Calculated properties

| Formula | System | Theory | Remark | Adsorption energy of the intact molecule, negative when bound [eV] |
|---|---|---|---|---|
| amorphous SiO<sub>2</sub> with 4.1×10¹⁴ OH/cm² | tetrakis(tert-butoxo)hafnium adsorbed on a full inhibitor layer of trimethoxy(propyl)silane (bound by Si(nPr)(OMe)3 + H* → SiC5H13O2* + CH4O; 2.8 per nm²), 1.45 nm² of surface per supercell | ωB97M-V//r2SCAN+rVV10 | not checked against measurements; one patch of a glass that a learned potential made; the slab has a lower form | -1.02 |
| amorphous HfO<sub>2</sub> with 6.7×10¹⁴ OH/cm² | H2O adsorbed on a full inhibitor layer of 3-hexyne (bound by hexyne + H* → C6H11*; 2.5 per nm²), 1.19 nm² of surface per supercell | ωB97M-V//r2SCAN+rVV10 | r2SCAN+rVV10 missed its lab check on layers' densities and losses; one patch of a glass that a learned potential made | -1.02 |
| bare Ru(0001) | tricarbonyl(2,3-dimethylbutadiene)ruthenium adsorbed on a full inhibitor layer of pyridine (bound by pyridine → pyridine*; 2.5 per nm²), less one molecule per cell,, 1.57 nm² cell | optB88-vdW//r2SCAN+rVV10 | not checked against measurements | -3.13 |
| bare W(110) surface | tetrakis(dimethylamido)hafnium adsorbed on a full inhibitor layer of p-toluidine (bound by toluidine → C7H8N* + ½ H2; 2.0 per nm²), 1.48 nm² of surface per supercell | optB88-vdW//r2SCAN+rVV10 | not checked against measurements | -1.12 |
| bare Cu(111) | aniline adsorbed, 0.88 nm² cell | r2SCAN+rVV10 | - | -1.18 |
| amorphous Si<sub>3</sub>N<sub>4</sub> with surface densities of 4.3 NH<sub>2</sub> and 4.3 NH per nm² | trichloro(cyclopentadienyl)hafnium adsorbed on a full inhibitor layer of acetic acid (bound by AcOH + NH2* → C2H3O2* + NH3; 4.3 per nm²), 1.16 nm² of surface per supercell | rev-vdW-DF2//r2SCAN+rVV10 | not checked against measurements; one patch of a glass that a learned potential made; the slab has a lower form | -0.72 |
| bare Co(0001) surface | tricarbonyl(trimethylenemethane)ruthenium adsorbed on a full inhibitor layer of (dimethylamino)trimethylsilane (bound by SiMe3(NMe2) → SiC5H14N* + ½ H2; 2.0 per nm²), 1.47 nm² of surface per supercell | rev-vdW-DF2//r2SCAN+rVV10 | not checked against measurements; it binds more strongly between the inhibitors | -0.57 |
| amorphous Al2O3 with 7.2 OH per nm² | MoO2Cl2 adsorbed on a full inhibitor layer of dichlorodimethylsilane (bound by SiMe2Cl2 + H* → SiC2H6Cl* + HCl; 3.6 per nm²), 1.11 nm² cell | optB88-vdW//r2SCAN+rVV10 | not checked against measurements; one patch of a glass that a learned potential made; the slab has a lower form | -0.54 |
| bare Mo(110) surface | bis(tert-butylimido)bis(dimethylamido)molybdenum adsorbed on a full inhibitor layer of pyridine (bound by pyridine → C5H4N* + ½ H2; 4.6 per nm²), 1.54 nm² of surface per supercell | rev-vdW-DF2//r2SCAN+rVV10 | not checked against measurements | -0.65 |
| amorphous TiO2 with 4.1 OH per nm² | MoO2Cl2 adsorbed on a full inhibitor layer of acetic acid (bound by AcOH + OH* → C2H3O2* + H2O; 4.1 per nm²), less one molecule per cell,, 1.46 nm² cell | ωB97M-V//r2SCAN+rVV10 | not checked against measurements; one patch of a glass that a learned potential made | -0.98 |
| bare (100) face of TiN | RuO4 adsorbed on a full inhibitor layer of pivalic acid (bound by tBuCOOH → C5H9O2* + ½ H2; 3.9 per nm²), 1.78 nm² of surface per supercell | r2SCAN+rVV10 | not checked against measurements; its electronic state is in doubt; the adsorbed precursor is ionized, so this holds only at about one per cell; the reference layer relaxed to a lower form | -1.09 |
| amorphous InGaZnO<sub>4</sub> with 6.9×10¹⁴ OH/cm² | tetrakis(dimethylamido)hafnium adsorbed on a full inhibitor layer of (dimethylamino)trimethylsilane (bound by SiMe3(NMe2) + H* → SiC3H9* + C2H7N; 3.4 per nm²), less one molecule per cell,, 1.16 nm² of surface per supercell | HSE06-D3(BJ)//r2SCAN+rVV10 | not checked against measurements; one patch of a glass that a learned potential made; the slab has a lower form | -0.88 |